crystal & method & magnitude of the largest Fe magnetic moment within atomic spheres [μ_B] \\
\hline
maricite-type sodium iron(II) phosphate & DFT-HSE06 & 3.42 \\